DFT results

At the DFT-r2SCAN level, RbNaZnS2 (space group #15) (strained +5.4% in shear between [010] and [100]) shows a strain energy of 3.473 meV atom⁻¹ and a tangential stress of 0.809 GPa.
According to DFT-HSE06, Ti4Pt (space group #166) has a density of states N(E) averaged over approximately E_F ± 0.2 eV of 0.809 states/eV per atom.
At the DFT-r2SCAN level, Al4PAs2Sb (space group R3m) shows a cell parameter a of 4.063 Å, a cell length c of 39.94 Å, a D_calc of 3.580 g/cc, an average nearest-neighbor distance of 2.450 Å, a d_min(As–first shell) of 2.455 Å and a first-shell As bond distance (max.) of 2.479 Å.
At the HSE06+D3(BJ) level, As5P3 (space group #156) shows a mean atomic volume of 21 Å³/atom.
According to r2SCAN0, Ga2AlP3 (space group P3m1) has a calculated E_g^dir of 3.791 eV.
At the HSEsol+SOC level, Ga4NAs2Sb (space group #82) (remark: doubtful: the gap is so narrow that the bands may be inverted) shows an electron effective mass of 0.05 mₑ.
At the DFT-PBEsol level, PbSb2O6 (space group C2/m) shows a m_h* (harmonic average over directions) of 1.079 mₑ, a G_VRH of 41.57 GPa, a Hill Young's modulus E_H of 107.8 GPa, a ν (Hill average) of 0.296 and a polycrystalline P-wave velocity of 4.659 km/s.
According to r2SCAN+rVV10, Ca2CoO3 (space group #164) (with the lattice vectors of Ca2MnO3) (remark: doubtful: the run may have ended in a false, metastable or unconverged electronic or spin state) has a calculated band gap of 0.0 eV.